Simulation summary

Th-Tc compound ThTc2 in P63/mmc; r2SCAN meta-GGA; magnetic moment per atom: 0.0 μB/atom
Mn2Rh3Sb (manganese rhodium antimonide) in P-3m1; r2SCAN meta-GGA; magnetic moment per atom: 1.7 μB/atom
Y-Pd-Cu compound YPd4Cu in I4/mmm; r2SCAN meta-GGA; magnetic moment per atom: 0.0 μB/atom
Nb-Al-Bi compound Nb6AlBi in I4/mmm; r2SCAN meta-GGA; magnetic moment per atom: 0.0 μB/atom
LaPd3S4 (lanthanum palladium sulfide) in Pm-3n; r2SCAN meta-GGA; magnetic moment per atom: 0.0 μB/atom
Cu4Mo5O17 (copper molybdenum oxide) in P-1; r2SCAN meta-GGA; magnetic moment per atom: 0.0 μB/atom
Hf12HgTl2Pb4B6Bi3 in Pmm2; r²SCAN+rVV10; magnetic moment per atom: 0.0 μB/atom
Ta2AuB (tantalum gold boride) in Cmcm; r2SCAN meta-GGA; magnetic moment per atom: 0.0 μB/atom
Ba2GeO4 in C2/m; r2SCAN meta-GGA; magnetic moment per atom: 0.0 μB/atom
Sr4YBi2AlO12 in R-3; r²SCAN+rVV10; magnetic moment per atom: 0.0 μB/atom
orthorhombic perovskite ScVO3; r2SCAN meta-GGA (remark: the magnetic order is undecided); magnetic moment per atom: 0.0 μB/atom
ZnO (zinc oxide) in Pm-3n; HSE06 hybrid DFT; magnetic moment per atom: 0.0 μB/atom [lab value: ZnO (P63mc): saturation moment per atom = 0.0045 μB (298 K, defect-induced magnetism, 480 nm thick film, maximum versus thickness; bulk is diamagnetic, SQUID magnetometry)]
KBiTe2 (potassium bismuth telluride) in R-3m; r²SCAN+rVV10; magnetic moment per atom: 0.0 μB/atom
Li2CuAl in Pmmm; DFT (PBEsol); magnetic moment per atom: 0.0 μB/atom
ilmenite NaSbO3 in R-3; r2SCAN meta-GGA; magnetic moment per atom: 0.0 μB/atom
ZrTi7O16 (zirconium titanium oxide) in C2/m; r2SCAN meta-GGA; magnetic moment per atom: 0.0 μB/atom
LaLu(BO3)2 in Pmc21; r2SCAN meta-GGA; magnetic moment per atom: 0.0 μB/atom
Na2VCl6 (sodium vanadium chloride) in P-3; r²SCAN+rVV10 (remark: the magnetic order is undecided); magnetic moment per atom: 0.1 μB/atom
Mn2Be6Si in P-3m1; r2SCAN meta-GGA; magnetic moment per atom: 0.0 μB/atom
Ca6PbSiO2 in Fm-3m; r2SCAN meta-GGA; magnetic moment per atom: 0.0 μB/atom
CaMg2F6 (calcium magnesium fluoride) in P-31m; r2SCAN meta-GGA; magnetic moment per atom: 0.0 μB/atom
Zr13N15 (zirconium nitride) in P-1; r2SCAN meta-GGA; magnetic moment per atom: 0.0 μB/atom
LiMgBeAl2PTe4 in P21; r2SCAN meta-GGA; magnetic moment per atom: 0.0 μB/atom
InGa7O11F2 in C2/m; r2SCAN meta-GGA; magnetic moment per atom: 0.0 μB/atom
GeSi11C12 in P3m1; HSE06+D3; magnetic moment per atom: 0.0 μB/atom
Ba-Ag-Al compound BaAgAl3 in I4mm; r2SCAN meta-GGA; magnetic moment per atom: 0.0 μB/atom
BSb in F-43m; r2SCAN meta-GGA; magnetic moment per atom: 0.0 μB/atom
Zr2AlC MAX phase in P63/mmc; r2SCAN meta-GGA; magnetic moment per atom: 0.0 μB/atom
Al2C (aluminum carbide) in R-3m; r2SCAN meta-GGA; magnetic moment per atom: 0.0 μB/atom
FeRuSi2 in Fm-3m; r2SCAN meta-GGA; magnetic moment per atom: 0.0 μB/atom
CsRb2VSe3S in Pnma; r²SCAN+rVV10; magnetic moment per atom: 0.0 μB/atom
Sr3SiC2O4 in Pnma; r2SCAN meta-GGA; magnetic moment per atom: 0.0 μB/atom